Calculated properties

Formula	System	Functional	Remark	Result
amorphous SiO2 with 4.1 OH per nm²	band of the Si-O stretch of OH bonded to Si (mixed with the bend of OH bonded to Si; motion of the slab's own bonds; the higher in wavenumber of 2 such; one mode per cell) at the reacting site after the step O-H* + O-HfCl3* → (O)2HfCl2* + HCl (earlier: HfCl4 binds at O-H and loses Cl as HCl), 1.5 nm² cell	r2SCAN+rVV10	one small patch, and a learned potential made the glass; the product may have lower forms	mean length of the stretching bonds 1.606 Å; Cartesian force constant between the bond's two atoms (along the bond) 29.6 eV/Å²; share of the named motion in the band 30 %
β-Si3N4(0001) with 6.0 Si-H and 6.0 NH per nm²	band of the N-H stretch of NH bonded to two Si (9 modes per cell), 1.5 nm² cell	PBEsol	-	mean length of the stretching bonds 1.022 Å
otherwise hydrogen-covered silicon (110) face	band of the Si-Cl stretch of Cl bonded to Si (mixed with the motion of the slab's own bonds; one mode per cell) at the reacting site before the step Cl* + H* → HCl(g) (at two bonded surface atoms (Si-Cl and Ge-H)), cell covering 1.3 square nanometres	PBEsol	-	mean length of the stretching bonds 2.093 Å
(0001) surface of GaN with three quarters of the outermost gallium atoms bonded to OH and the remainder to H2O	band of the O-H stretch of hydrogen-bonded OH2 bonded to Ga (the highest in wavenumber of 5 such; one mode per cell), cell covering 1.0 square nanometres	PBEsol	the slab has an unscreened polarization field	mean length of the stretching bonds 1.025 Å